According to r2SCAN, La3Pt2Ga3 (Cmcm) has a hyperbolic bandwidth of 0.00 eV and an average interband ε₂ between 800 and 2500 nm of 39.